Compound; Case; Theory; Remark; Result
InGaZnO4 (amorphous, quench rate = 270 K/ps); "O atom (of a hydroxyl; neighbours Ga at 1.91 Å (which has 3 O), In at 2.31 Å (6 O), In at 2.44 Å (5 O); H at 1.016 Å; 1.02 Å from the defect) at interstitial H (charge -1; as a hydroxyl; nearest metals Ga at 2.3 Å, Ga at 2.6 Å, In at 2.9 Å, Ga at 2.9 Å and Zn at 3.0 Å)"; HSE06 ΔSCF on r2SCAN geometries; "a learned potential made the glass; metals trap two of the electrons, and in HSE06 such forms are almost never as stable as charge +1; includes a lasting rearrangement of the glass; without the cell's charged background, about 0.2 eV higher per unit of positive charge"; ΔEB(O 1s) with respect to the pristine-film O average 1.02 eV
Al2O3 on In0.5Ga0.5As(110); "O atom (bonded to 2 Al at 1.76 to 1.89 Å and 1 Ga at 2.05 Å; 1.0 Å into the amorphous Al2O3 from the interface) in a stack"; PBEsol ΔSCF on HSE06 geometries; "atoms' shifts narrowly missed their lab check; one small model of the interface; the alloy is an ordered stand-in"; "O 1s XPS peak shift towards higher binding energy from the average position inside the amorphous Al2O3 -1.32 eV; initial-state contribution to the O 1s core-level shift relative to the mean line inside the amorphous Al2O3 -0.23 eV; final-state (relaxation) component of the O 1s chemical shift referenced to the mean peak position inside the amorphous Al2O3 -1.09 eV"
pristine (-111) facet of m-HfO2; "O atom (bonded to H and C, and to Hf of the surface; donating an H bond to O) of intact adsorbed acetylacetone (enol), coverage 0.76 per nm²"; r2SCAN ΔSCF on r2SCAN+rVV10 geometries; "not checked against measurements; at best metastable, as a reacted form is lower"; "core-level O 1s binding-energy shift (relative to O bonded to H and C in gaseous Hacac) -0.70 eV; initial-state part of the O 1s shift (relative to O bonded to H and C in gaseous Hacac) 0.66 eV; final-state (screening) part of the O 1s shift (relative to O bonded to H and C in gaseous Hacac) -1.36 eV"
amorphous SiO2 with 4.1 OH groups/nm²; "O atom (in a molecule with no bond to the surface; bonded to H and C; donating an H bond to O) of intact adsorbed acetic acid, coverage 0.69 per nm²"; PBEsol ΔSCF on r2SCAN+rVV10 geometries; "not checked against measurements; one small patch, and a learned potential made the glass; the surface is metastable, as it has a lower form"; O 1s core-electron binding energy shift (ΔCEBE) relative to the O with bonded neighbours H and C in AcOH vapour -0.52 eV
HfO2/SiO2 on a (001)-oriented silicon substrate; "O atom (bonded to 2 Si at 1.61 to 1.70 Å with an angle of 160°; 1.7 Å from the defect's centre; at the Si/SiO2 interface at the channel's lower face) at a Si dangling bond (backed by two Si and one O) (charge -1; 0.1 Å into the Si from the Si/SiO2 interface at the channel's lower face) in a stack"; HSE06 ΔSCF; "atoms' shifts narrowly missed their lab check; one small model of the interface"; O 1s core-level shift (CLS) referenced to the same atom in the defect-free cell -1.09 eV
Ru(0001)/a-HfO2/Ru(0001); "O atom (bonded to 3 Hf at 2.02 to 2.15 Å; 1.6 Å from the defect's centre; 3.1 Å into the amorphous HfO2 from the electrode's outer plane) at an O vacancy (2.2 Å into the amorphous HfO2 from the electrode's outer plane) in a stack"; LAK ΔSCF on r2SCAN geometries; "atoms' shifts narrowly missed their lab check; one small model of the interface; the stack has a lower, rebuilt form; includes a wider rearrangement of the stack"; O 1s core-level shift (CLS) referenced to the same atom in the defect-free cell -0.30 eV
interface model of monoclinic HfO2(001) on a-SiO2; "O atom (bonded to 2 Hf at 1.91 to 1.99 Å with an angle of 158°; 2.6 Å from the defect's centre; 0.6 Å into the monoclinic HfO2 from the interface) at an O vacancy with added 2 H (charge -2; 1.2 Å into the monoclinic HfO2 from the interface) in a stack"; PBEsol ΔSCF on HSE06 geometries; "atoms' shifts narrowly missed their lab check; one small model of the interface"; "O 1s CLS vs. the average BE in the defect-free m-HfO2 interior -1.49 eV; initial-state component of the O 1s CLS vs. the mean line in the interior of pristine m-HfO2 -1.37 eV; screening part of the O 1s XPS chemical shift, measured from the mean line position within the monoclinic HfO2 with the defect absent -0.12 eV"
a-InGaO (In:Ga = 3:1); "O atom (neighbours Ga at 1.98 Å (which has 4 O), In at 2.18 Å (5 O), In at 2.27 Å (4 O), In at 2.53 Å (6 O); 2.58 Å from the defect) at an O vacancy holding one H (charge +1; as H on metal; the missing O was bonded to 1 In and 2 Ga; nearest metals Ga at 2.1 Å, In at 2.3 Å, Ga at 2.7 Å, Ga at 3.3 Å and In at 3.5 Å)"; r2SCAN ΔSCF; "not checked against measurements; a learned potential made the glass; without the cell's charged background, about 0.2 eV higher per unit of positive charge"; ΔEB(O 1s) with respect to the pristine-film O average -0.18 eV
In-Ga-Zn oxide (amorphous, 1:4:1 metal atomic ratio); "O atom (neighbours Ga at 1.81 Å (which has 4 O), Ga at 1.90 Å (3 O), Ga at 2.04 Å (5 O); 2.89 Å from the defect) at an O vacancy (charge 0; the missing O was bonded to 1 In and 2 Ga; nearest metals Ga at 1.3 Å, Ga at 1.6 Å, In at 2.2 Å, In at 3.4 Å and Ga at 3.4 Å)"; r2SCAN ΔSCF; "not checked against measurements; a learned potential made the glass"; ΔEB(O 1s) with respect to the pristine-film O average -0.04 eV
SiO2/Si(001) interface at a compressive biaxial strain of 1.5%; "O atom (bonded to 2 Si at 1.62 to 1.65 Å with an angle of 131°; 3.1 Å from the defect's centre; 1.5 Å into the amorphous SiO2 from the interface) at a Si dangling bond (backed by three Si, a centre of the Pb family) (charge 0; spin moment 1 μB; 0.9 Å into the Si from the interface) in a stack"; HSE06 ΔSCF; "atoms' shifts narrowly missed their lab check; one small model of the interface; the mean of any spin-split line"; O 1s CLS vs. mean BE inside defect-free a-SiO2 -0.84 eV
a-Si3N4 surface at coverages of 4.3 nm⁻² for NH2 and 4.3 nm⁻² for NH; "O atom (in C7H6O; bonded to C, and to Si of the surface) of reacted benzaldehyde (inserted into a surface Si-N bond), coverage 0.86 per nm²"; HSE06 ΔSCF on r2SCAN+rVV10 geometries; "not checked against measurements; one small patch, and a learned potential made the glass; the surface is metastable, as it has a lower form; other products may be lower"; core-level O 1s binding-energy shift (relative to O bonded to C in gaseous benzaldehyde) -0.89 eV
In-Ga-Zn oxide (amorphous, 1:3:6 metal atomic ratio); "O atom (neighbours Ga at 1.86 Å (which has 4 O), Ga at 1.86 Å (4 O), Zn at 2.06 Å (4 O); 2.3 Å from the defect) at an O vacancy (charge +2; the missing O was bonded to 1 In, 1 Ga and 1 Zn; nearest metals Ga at 2.3 Å, Zn at 2.4 Å, In at 2.5 Å, Ga at 2.7 Å and Zn at 3.2 Å)"; LAK ΔSCF on r2SCAN geometries; "not checked against measurements; a learned potential made the glass; without the cell's charged background, about 0.2 eV higher per unit of positive charge"; ΔEB(O 1s) with respect to the pristine-film O average 0.17 eV
(001)-oriented monoclinic HfO2 between (001)-oriented Ti3AlC electrodes; "O atom (bonded to 2 Hf at 2.00 to 2.03 Å and 1 Ti at 2.15 Å; 2.9 Å from the defect's centre; 2.1 Å into the monoclinic HfO2(001) from the electrode's outer plane) at interstitial N (0.4 Å outside the electrode's outer plane) in a stack"; r2SCAN ΔSCF; "atoms' shifts narrowly missed their lab check; one small model of the interface; the stack's own moments are left out; the shift's zero is unsure by a few tenths of an eV"; O 1s binding energy minus its mean over atoms 3 to 5.5 Å from the metal in monoclinic HfO2(001) without the defect -0.86 eV
In-Ga-Zn oxide (amorphous, 2:1:1 metal atomic ratio); "O atom (neighbours Ga at 1.82 Å (which has 4 O), In at 2.13 Å (6 O), In at 2.31 Å (5 O); 2.36 Å from the defect) at an O vacancy (charge 0; the missing O was bonded to 2 Ga and 1 Zn; nearest metals Ga at 1.4 Å, Ga at 1.5 Å, Zn at 2.1 Å, Ga at 2.8 Å and Ga at 3.7 Å)"; LAK ΔSCF on r2SCAN geometries; "not checked against measurements; a learned potential made the glass"; ΔEB(O 1s) with respect to the pristine-film O average 0.11 eV
interface model of monoclinic ZrO2(001) on a-SiO2; "O atom (bonded to 2 Si at 1.61 Å with an angle of 155°; 6.7 Å into the amorphous SiO2 from the interface) in a stack"; PBEsol ΔSCF on HSE06 geometries; "atoms' shifts narrowly missed their lab check; one small model of the interface; includes this model's interface dipole"; "O 1s XPS chemical shift from the mean line in the interior of the monoclinic ZrO2 layer 2.02 eV; initial-state part of the O 1s shift (relative to the mean line inside the monoclinic ZrO2) 0.07 eV; final-state (screening) part of the O 1s shift (relative to the mean line inside the monoclinic ZrO2) 1.95 eV"